Q: What does r2SCAN+rVV10 give for B-type pentoxide-structured Nb₂O₅ (100) covered by In (101)?
A: The vertical distance across the interface is 2.33 Å.

Task: estimate the r2SCAN+rVV10 result for SiO₂ (100) (rutile type) covered by Ru (0001).
Answer: vertical distance across the interface 2.79 Å

Q: What does r2SCAN+rVV10 give for rock salt-structured SrO (001) covered by K (110)?
A: The vertical distance across the interface is 3.38 Å.

Q: What does r2SCAN+rVV10 give for β-YF3-structured YF₃ (001) covered by Ag (111)?
A: The vertical distance across the interface is 2.38 Å.

Task: estimate the r2SCAN+rVV10 result for Ir(111) on Sc-ended ScB2(0001) (aluminium diboride structure).
Answer: vertical distance across the interface 2.27 Å

Q: What does r2SCAN+rVV10 give for FeSi-structured RhSi (001) covered by Ni (111)?
A: The vertical distance across the interface is 1.90 Å.

Task: estimate the r2SCAN+rVV10 result for Rh(111) on KBr(001) (rock salt structure).
Answer: vertical distance across the interface 2.83 Å

Task: estimate the r2SCAN+rVV10 result for bismite-structured Bi₂O₃ (−101) covered by Ir (111).
Answer: vertical distance across the interface 2.03 Å